crystal; symmetry; theory; remark; formation energy [eV per atom]
Cd2SeSO8; Pm; GGA-PBE; -; -1.10
TiSi2-type TiGe2; -; optB88-vdW; doubtful: it includes the strain energy of another functional's geometry; -0.32
CsVBr3; P63/mmc; DFT-LDA; "not the ground state; doubtful: it includes the strain energy of another functional's geometry"; -1.56
HfTiGe2Si2; F222; r²SCAN+rVV10; -; -0.45
cubic spinel ZnGa2O4; -; GGA-PBE; -; -1.77
Y2CoAgBi2; R3m; GGA-PBEsol; -; -0.53
CaBe2Ge2; P4/nmm; DFT-LDA; doubtful: it includes the strain energy of another functional's geometry; -0.33
Pd2Ni3; Immm; MACE-MPA-0 (machine-learned potential); -; 0.05